Computed values

When intermetallic Rh$_{8}$In(100) in I4/mmm (8.1 Å film) is calculated with r2SCAN meta-GGA, the surface energy is 2.38 J m-2.